Computed values

Al2AsSb in Pmm2, No. 25, H_i⁰, vs. pure elements, 48 atoms/cell
functional: SevenNet-0 (machine-learned potential)
E_form: 0.7 eV

titanium chromium nitride (Ti5CrN6) in C2/m, No. 12
functional: r²SCAN
remark: not the ground state; doubtful
incompressibility: 289 GPa

lithium chloride (LiCl2) in P-1, No. 2, Na_Li, 1 in every 8 substituted
functional: GW (G₀W₀@r²SCAN)
computed maximum bandgap in the neighbourhood of the Fermi energy: 6.090 eV
computed E_LUMO − E_HOMO: 6.090 eV

yttrium tantalum selenide (YTa7Se4) in Amm2, No. 38, middle pair
functional: HSE12
remark: doubtful: it includes the strain energy of another functional's geometry
pair interaction energy (negative = attractive): 0.169 eV

vanadium tantalum niobium carbide (VTaNbC3) in I4mm, No. 107
functional: vdW-DF2
average DOS within approximately ±0.2 eV of the Fermi level: 0.432 states/eV per atom

Cs4Tl2Rh2BrCl11 in Pm, No. 6, pair in the close arrangement
functional: DSH
remark: doubtful: the step to a band edge, which was taken from another method's bands, may not hold here
computed maximum bandgap in the neighbourhood of the Fermi energy: 5.088 eV
computed E_LUMO − E_HOMO: 5.088 eV

intermetallic MgScZr in I4mm, No. 107
functional: PBEsol
remark: without LO-TO splitting
highest phonon wavenumber at q = 0 (without LO–TO splitting): 237 cm^-1

ZnInNO (100) surface in Pca2_1, No. 29, 8.8 Å slab
functional: HSE06
electron affinity χ: 4.4 eV

intermetallic Ir4Pt5 in I4/mmm, No. 139
functional: r²SCAN+D3(BJ)
average DOS within approximately ±0.4 eV of the Fermi level: 1.328 states/eV per atom

intermetallic BaPd2Al (100) surface in Pmmn, No. 59, 8.6 Å slab
functional: r²SCAN
work function Φ: 3.0 eV

molybdenum cobalt nickel silicide (Mo2CoNiSi2) in R3m, No. 160, (11-20)-oriented surface, 7.7 Å slab
functional: PET-OMat-S (machine-learned potential)
surface energy γ: 1.7 J m-2

Mn2VPO7 in Cm, No. 8
functional: HISS
computed maximum bandgap in the neighbourhood of the Fermi energy: 3.868 eV
computed E_LUMO − E_HOMO: 3.868 eV
maximum local spin moment: 4.417 Bohr magnetons